crystal, system, theory, remark, ΔD/(ε_0 ΔE) along b between E = ±1 MV/cm, P_ind along b at 1 MV/cm [μC cm⁻²], stored energy density ∫E dP from 0 to 1 MV/cm along b [J/cm³]
perovskite BaTiO3:Ca (2 Ca_Ba per 8 f.u.), "one special quasirandom structure, stress-free geometry, space group P4mm, pseudocubic a ≤ b ≤ c, mechanically clamped single domain at 0 K", DFT (LDA), "the same calculation in r2SCAN+rVV10 missed its lab check; the perovskite cell's tilts and polarity may come from its cation order; the cell is polar, so this may be a frozen ferroelectric's response", 175, 15.43, 5.93